Compound  Symmetry  System  Method  Remark  Result
tetragonal PdAuZn  I4mm  -  r2SCAN meta-GGA  -  energy of formation -0.4 eV per atom
NbCoSi  F-43m  +4.5% uniaxial strain along [111], other dimensions held  DFT (PBEsol)  -  lowest optical phonon at the zone centre (negative if imaginary) 255.7 cm⁻¹
BiSbO3  Pna21  -1.5% uniaxial strain along [100]  PBE0-1/3  -  calculated smallest direct gap 4.712 eV
orthorhombic Sn5Ge2Si3  Imm2  biaxially strained by -0.8% in the (100) plane  MACE-MPA-0 (machine-learned potential)  without LO-TO splitting  top optical phonon 361 cm⁻¹